At the HSE06-D3(BJ)//r2SCAN+rVV10 level, the reaction MoO2Br* + H2 → (MoO2Br·H2)* (with its H-H bond parted) on amorphous MoO3 with 4.1 OH per nm² (a model of molybdenum's native oxide), carrying the product of O-H* + MoO2Br2 → O-MoO2Br* + HBr (1.46 nm² cell) (remark: not checked against measurements; a structure isn't fully relaxed; one patch of a glass that a learned potential made; the path was followed in a higher electronic state; the precursor's own reaction is doubtful) shows a barrier height measured from the adsorbed state of 1.84 eV and a transition-state energy relative to the separated reactants of 1.75 eV.
According to optB88-vdW//r2SCAN+rVV10, the reaction O-H* + Ru(EtCp)2 → O-Ru(EtCp)* + EtCpH (Ru(EtCp)2 = bis(ethylcyclopentadienyl)ruthenium) on OH-covered m-HfO2(-111) (terminal hydroxyls: 2.3 nm⁻², bridging hydroxyls: 2.3 nm⁻²) (1.31 nm² of surface per supercell) (remark: r2SCAN+rVV10 missed its lab check on barriers) has a barrier height measured from the adsorbed state of 1.90 eV and a transition-state energy relative to the separated reactants of 0.73 eV.
According to rev-vdW-DF2//r2SCAN+rVV10, the reaction RuEt(CO)2* + H2 → RuH(CO)2* + C2H6 on wurtzite CoO(0001) with 5.7 bridging OH per nm² (a model of cobalt's native oxide), carrying the product of O-H* + RuCpEt(CO)2 → O-RuEt(CO)2* + CpH (1.40 nm² cell) (remark: not checked against measurements; a higher saddle may lie on the way; this method nearly closes the oxide's gap) has a barrier height measured from the adsorbed state of 0.93 eV and a transition-state energy relative to the separated reactants of 0.87 eV.
At the rev-vdW-DF2//r2SCAN+rVV10 level, the reaction Hf(NMe2)4 → C8H23HfN4* + H* (by C-H scission, on the surface's metal atoms; Hf(NMe2)4 = tetrakis(dimethylamido)hafnium) on bare tetragonal W2N(001) (β-Mo2N structure type) (1.46 nm² of surface per supercell) (remark: r2SCAN+rVV10 missed its lab check on barriers; its electronic state is in doubt; the slab has a lower form) shows a barrier height measured from the adsorbed state of 0.49 eV and a transition-state energy relative to the separated reactants of -3.60 eV.
According to optB88-vdW//r2SCAN+rVV10, the reaction O-H* + MoCl5 → O-MoCl4* + HCl at a full inhibitor layer of FC6H4NH2 (bound by FC6H4NH2 + OH* → C6H5NF* + H2O; 3.6 per nm²) on amorphous Al2O3 with 7.2 OH per 100 Å² of surface (1.11 nm² of surface per supercell) (remark: not checked against measurements; from a constrained structure, not a true saddle; one patch of a glass that a learned potential made; the adsorbed precursor is ionized, so this holds only at about one per cell; the slab has a lower form) has a barrier height measured from the adsorbed state of 1.64 eV.
At the r2SCAN+rVV10 level, the reaction C7H5O* + H2 → benzaldehyde + H* at a full inhibitor layer of benzaldehyde (bound by benzaldehyde → C7H5O* + ½ H2; 2.5 per nm²) on bare Ru(0001) (1.57 nm² cell) (remark: this method missed its lab check on layers' densities and losses; includes a rearrangement of the surface) shows a barrier height measured from the adsorbed state of 0.07 eV.
According to optB88-vdW//r2SCAN+rVV10, the reaction N-H* + SiMe3(NMe2) → N-SiMe3* + HNMe2 (SiMe3(NMe2) = (dimethylamino)trimethylsilane) on θ-TaN(0001), with a full layer of NH in the places of the next N (0.89 nm² cell) (remark: r2SCAN+rVV10 missed its lab check on barriers; a structure isn't fully relaxed; its electronic state is in doubt) has a barrier height measured from the adsorbed state of 2.88 eV and a transition-state energy relative to the separated reactants of 2.11 eV.
According to HSE06-D3(BJ)//r2SCAN+rVV10, the reaction Mo(C6H6)(C6H6·H)* + H2 → Mo(C6H6·H)(H2)* + C6H6 (with the co-reactant's H-H bond parted) on β-Si3N4(0001) with 6.0 OH and 6.0 NH per nm², carrying the product of O-H* + Mo(C6H6)2 → O-Mo(C6H6)(C6H6·H)* (1.50 nm² cell) (remark: not checked against measurements; a lower path may exist; a structure isn't fully relaxed; its electronic state is in doubt; the saddle may be that of another motion; the slab has a lower form) has a barrier height measured from the adsorbed state of 0.83 eV and a transition-state energy relative to the separated reactants of 0.74 eV.
At the HSE06-D3(BJ)//r2SCAN+rVV10 level, the reaction Ru(PhEt)(Et-chd) → Ru(PhEt)* + Et-chd (with further changes of bonds; Ru(PhEt)(Et-chd) = (1-ethyl-1,4-cyclohexadiene)(ethylbenzene)ruthenium) on (0001)-oriented 4H-SiC whose topmost Si atoms each carry one OH (0.98 nm² of surface per supercell) (remark: r2SCAN+rVV10 missed its lab check on barriers; a lower path may exist; crowded by its periodic images; from a constrained structure, not a true saddle; on the hexagonally stacked one of this polytype's two terraces) shows a barrier height measured from the adsorbed state of 2.75 eV.
At the r2SCAN+rVV10 level, the reaction Hf(NMe2)4 → C8H23HfN4* + H* (by C-H scission; Hf(NMe2)4 = tetrakis(dimethylamido)hafnium) at a full inhibitor layer of aniline (bound by aniline → C6H6N* + ½ H2; 3.4 per nm²), less one molecule per cell, on W-terminated WC(0001), bare (0.88 nm² of surface per supercell) (remark: not checked against measurements; crowded by its periodic images; the layer has a lower form) shows a barrier height measured from the adsorbed state of 0.48 eV.
At the ωB97M-V//r2SCAN+rVV10 level, the reaction Mo(CO)3(cht·H)* + H2 → MoH(CO)3(cht·H)* + H* (with that H on an atom that held the fragment) on methylated amorphous SiO2 (a model of SiOCH), with 2.8 Si-CH3 and 1.4 OH per nm², carrying the product of O-H* + Mo(cht)(CO)3 → O-Mo(CO)3(cht·H)* (1.45 nm² of surface per supercell) (remark: not checked against measurements; a higher saddle may lie on the way; one patch of a glass that a learned potential made; the precursor's own reaction is doubtful; the slab may have a lower form) shows a barrier height measured from the adsorbed state of 1.29 eV and a transition-state energy relative to the separated reactants of 1.21 eV.
According to rev-vdW-DF2//r2SCAN+rVV10, the reaction WF5* + H2 → WHF4* + HF on TiN(111), with a full layer of O in the places of the next N, and H on one O in three, carrying the product of O-H* + WF6 → O-WF5* + HF (0.93 nm² cell) (remark: not checked against measurements) has a barrier height measured from the adsorbed state of 1.93 eV, a transition-state energy relative to the separated reactants of 1.83 eV, an energy change of reaction from isolated reactants to adsorbed products of 1.27 eV, an overall reaction energy, separated reactants to separated products of 1.37 eV and an energy required to desorb the gaseous product of 0.10 eV.